With r2SCAN+rVV10 with HSE06 band edges, we obtain for CuAl(11-2)/RbCaF3(110) (remark: this method failed a lab check: a barrier's change between two metals on one substrate) a Schottky barrier height for electrons of 1.94 eV and a Schottky barrier height for holes of 6.78 eV. Calculations on P-6m2 WC(10-10) on I4/mmm La2O2Te(103) with r2SCAN+rVV10 with HSE06 band edges (remark: this method failed a lab check: a barrier's change between two metals on one substrate) yield a Schottky barrier height for electrons of 1.78 eV and a Schottky barrier height for holes of 0.833 eV. Calculations on ZrN(100)/InP(110) with r2SCAN+rVV10 with HSE06 band edges (remark: this method failed a lab check: a barrier's change between two metals on one substrate) yield a Schottky barrier height for electrons of 0.491 eV and a Schottky barrier height for holes of 0.891 eV. Calculations on VIr3(100)/FeAs2(101) with r2SCAN+rVV10 with HSE06 band edges (remark: this method failed a lab check: a barrier's change between two metals on one substrate) yield a Schottky barrier height for electrons of 0.578 eV and a Schottky barrier height for holes of 0.745 eV. With r2SCAN+rVV10 with HSE06 band edges, we obtain for TmAu(110)/ScAl3N4(010) [wurtzite (11-20)] (remark: this method failed a lab check: a barrier's change between two metals on one substrate; 4f levels left out) a Schottky barrier height for electrons of 2.27 eV and a Schottky barrier height for holes of 2.77 eV. With r2SCAN with HSE06 band edges, we obtain for HfSi on Si(001) (remark: this method failed a lab check: a barrier's change on adding atoms) a Schottky barrier height for electrons of 0.419 eV and a Schottky barrier height for holes of 0.700 eV. As measured, HfSi on Si has a Schottky barrier for electrons of 0.53 eV (n-type, highest reported value). With r2SCAN with HSE06 band edges, we obtain for a film of Ni on Ge(001) a Schottky barrier height for electrons of 0.581 eV and a Schottky barrier height for holes of 0.0718 eV. In experiments on Ni on Ge, the Schottky barrier for electrons is 0.49 eV (300 K, n-type; average where reported values spread). Calculations on Al(110)/hexagonal GaN(11-20), fit 2 with r2SCAN+rVV10 with HSE06 band edges (remark: this method failed a lab check: a barrier's change between two metals on one substrate) yield a Schottky barrier height for electrons of 0.980 eV and a Schottky barrier height for holes of 2.22 eV. Experimentally, Al on GaN has a Schottky barrier for electrons of 0.8 eV (n-type, chemically cleaned, air-exposed, SXPS) and a Schottky barrier for holes of 2.5 eV (p-type, chemically cleaned, air-exposed, SXPS). With r2SCAN+rVV10 with HSE06 band edges, we obtain for Cu(111) on X2 oxyorthosilicate-type Y2SiO5(001) a Schottky barrier height for electrons of 3.44 eV. With r2SCAN+rVV10 with HSE06 band edges, we obtain for TaIr3(111)/GdScO3(110), fit 2 (remark: this method failed a lab check: a barrier's change between two metals on one substrate; 4f levels left out) a Schottky barrier height for electrons of 3.05 eV and a Schottky barrier height for holes of 3.23 eV. With r2SCAN+rVV10 with HSE06 band edges, we obtain for Rh(111) on SiO2(001) (α-cristobalite type) a Schottky barrier height for electrons of 3.76 eV. Calculations on TaMoN(001)/Sc2Si2O7(010) with r2SCAN+rVV10 with HSE06 band edges (remark: this method failed a lab check: a barrier's change between two metals on one substrate) yield a Schottky barrier height for electrons of 1.53 eV and a Schottky barrier height for holes of 4.85 eV. With r2SCAN+rVV10 with HSE06 band edges, we obtain for HfSiS(001)/hexagonal CdSe(10-10) (remark: this method failed a lab check: a barrier's change between two metals on one substrate) a Schottky barrier height for electrons of 0.0764 eV and a Schottky barrier height for holes of 1.38 eV. Calculations on monolayer GaSe supported on Td-MoTe2 with r2SCAN+rVV10 with HSE06 band edges (remark: this method failed a lab check: a barrier's change between two contacts, against spectra) yield a Schottky barrier height for electrons of 1.23 eV and a Schottky barrier height for holes of 1.76 eV. With r2SCAN+rVV10 with HSE06 band edges, we obtain for V2AlC(0001)/Ag2SO4(001) (remark: this method failed a lab check: a barrier's change between two metals on one substrate) a Schottky barrier height for electrons of 0.600 eV and a Schottky barrier height for holes of 2.56 eV. With r2SCAN+rVV10 with HSE06 band edges, we obtain for Pmmn Cu3Sn(001) on I-42d CuAlSe2(101) (remark: this method failed a lab check: a barrier's change between two metals on one substrate) a Schottky barrier height for electrons of 1.26 eV and a Schottky barrier height for holes of 1.05 eV. Calculations on monolayer α-In2Se3 (tetrahedral In down) supported on Ti3C2Cl2 with r2SCAN+rVV10 with HSE06 band edges (remark: this method failed a lab check: a barrier's change between two contacts, against spectra) yield a Schottky barrier height for electrons of 0.382 eV and a Schottky barrier height for holes of 1.16 eV. With r2SCAN with HSE06 band edges, we obtain for a film of Sn on CdS(0001) (remark: this method failed a lab check: a barrier's change between two contacts on one III–V crystal; this method failed a lab check: a barrier's change between two nitrides or other such compounds on Si or Ge) a Schottky barrier height for electrons of 0.160 eV and a Schottky barrier height for holes of 2.00 eV. With r2SCAN+rVV10 with HSE06 band edges, we obtain for Pt3Ge(112)/AlAs(110) (remark: this method failed a lab check: a barrier's change between two metals on one substrate) a Schottky barrier height for electrons of 0.779 eV and a Schottky barrier height for holes of 1.20 eV. Calculations on ZrSiSe(001)/tetragonal PbTiO3(100) with r2SCAN+rVV10 with HSE06 band edges (remark: this method failed a lab check: a barrier's change between two metals on one substrate) yield a Schottky barrier height for electrons of 1.77 eV and a Schottky barrier height for holes of 1.09 eV. Calculations on DyH2(111)/InGaSb2(112) [zincblende (110)], fit 3 with r2SCAN+rVV10 with HSE06 band edges (remark: this method failed a lab check: a barrier's change between two metals on one substrate; 4f levels left out) yield a Schottky barrier height for electrons of -0.0465 eV and a Schottky barrier height for holes of 0.159 eV. Calculations on Ta2C(0001)/LaGaO3(110) with r2SCAN+rVV10 with HSE06 band edges (remark: this method failed a lab check: a barrier's change between two metals on one substrate) yield a Schottky barrier height for electrons of 2.15 eV and a Schottky barrier height for holes of 3.36 eV. With r2SCAN+rVV10 with HSE06 band edges, we obtain for Mo2N(101)/RbErO2(10-14) (remark: this method failed a lab check: a barrier's change between two metals on one substrate; 4f levels left out) a Schottky barrier height for electrons of 1.16 eV and a Schottky barrier height for holes of 3.93 eV. With r2SCAN+rVV10 with HSE06 band edges, we obtain for Ag(100)/AgCuS(110), fit 3 (remark: this method failed a lab check: a barrier's change between two metals on one substrate) a Schottky barrier height for electrons of 0.632 eV and a Schottky barrier height for holes of 0.496 eV.